Calculated properties

With HSE06, we obtain for a F<sub>O</sub> center in theta-Al<sub>2</sub>O<sub>3</sub> (charge 0, spin 1/2, on the O site with 3 Al at a mean 1.79 Å, about Cs symmetry, nucleus: Al with 1 F at 1.81 Å and 5 O at 1.82 to 2.00 Å, 3.51 Å from the atom with the most spin) (remark: this charge is never the stable one; the isotropic part lacks core polarization) an isotropic ²⁷Al hyperfine coupling a of 39.9 MHz and an axial ²⁷Al hyperfine coupling b (A∥ = a + 2b) of 2.34 MHz. With r2SCAN on HSE06 geometries, we obtain for the V<sub>Al</sub>–H<sub>i</sub> center in wurtzite AlN (P6<sub>3</sub>mc, No. 186) (charge 0, spin 1, about Cs symmetry, nucleus: Al with 4 N at 1.83 to 1.92 Å, 3.15 Å from the atom with the most spin, mean of 2 alike) (remark: the isotropic part lacks core polarization) an isotropic ²⁷Al hyperfine coupling a of -5.59 MHz and an axial ²⁷Al hyperfine coupling b (A∥ = a + 2b) of -0.25 MHz.